Simulation summary

[r²SCAN] NbW5Mo6 in Immm, orthorhombic: ⟨V_Bader⟩(Nb) = 13.8 Å3, ⟨V_Bader⟩(W) = 16.8 Å3, ⟨V_Bader⟩(Mo) = 15.5 Å3
[r²SCAN] ordered AuIn1.5Al0.5 in P-4m2, tetragonal: K_0 = 81 GPa
[r²SCAN] Sc2MnAg in P4/mmm, tetragonal: 3d orbital population per Sc atom (occupied states) = 1.9, centre of gravity of the occupied Sc 3d states with respect to the Fermi energy = -1.49 eV, 3d orbital population per Mn atom (occupied states) = 5.5, centre of gravity of the occupied Mn 3d states with respect to the Fermi energy = -3.12 eV, 4d orbital population per Ag atom (occupied states) = 9.7, centre of gravity of the occupied Ag 4d states with respect to the Fermi energy = -5.34 eV
[r²SCAN] Ag2CdF6 in P-1, triclinic: atomic volume = 13.5 Å^3/atom
[r2SCAN+rVV10] Cs2Se3S2 in C2/m: volume-normalised absorption cross-section of a small spherical particle in water over 400–700 nm = 14 μm²/μm³, volume-normalised absorption cross-section of a small spherical particle in water over 700–1350 nm = 9.0 μm²/μm³
[r²SCAN] Ca4AuInN2 in Amm2: free-carrier plasma frequency = 2.16 eV, root mean square (RMS) electron velocity on the Fermi surface = 4.00 ×10⁵ m/s, figure of merit ρ_0λ = 51.5 ×10⁻¹⁶ Ω m², lowest Drude plasma frequency = 0.48 eV, maximum plasma frequency = 3.01 eV, ρ_0λ along the best axis = 31.1 ×10⁻¹⁶ Ω m²
[r2SCAN+rVV10] Ba2IrPtN in P4/mmm, tetragonal: atomic volume = 24.0 Å^3/atom
[r²SCAN] Mg2PdAu4Zn in P4/mmm: ⟨V_Bader⟩(Mg) = 5.5 Å3, ⟨V_Bader⟩(Pd) = 18.1 Å3, ⟨V_Bader⟩(Au) = 22.6 Å3, ⟨V_Bader⟩(Zn) = 12.6 Å3
[r2SCAN+U+rVV10 shifted to the HSE06 gap] Fe2RuBr8 in C2/m: long-wavelength refractive index = 2.29, electronic contribution to the dielectric constant = 5.23, double refraction at long wavelengths = 0.493, 589 nm birefringence = 1.850, E_onset (direct absorption, α = 1/μm) = 1.88 eV, computed offset of the absorption onset above the band gap = 0.38 eV
[r²SCAN] La4Zn3Al in R-3m, rhombohedral: K_0 = 48 GPa
[r²SCAN] NaInP2S7 in C2, monoclinic: E_above_hull = 20 meV atom⁻¹, cohesive energy (E_coh) = 3.39 eV/atom, density = 2.48 g/cc
[r2SCAN+rVV10] Ra4UN4 in C2/m, monoclinic: U magnetic moment = 0.03 μB